Compound  Space group  Theory  ΔEf [eV per atom]
CsTaWN4  P31c  DFT-r2SCAN  -0.88
ScZr2Ga2  P4/mbm  DFT-PBEsol  -0.59
Ca2Fe2N3  C2/m, #12  DFT-r2SCAN  -0.73
Rb2AgBiBr6  I4/m, #87  r2SCAN+rVV10  -1.25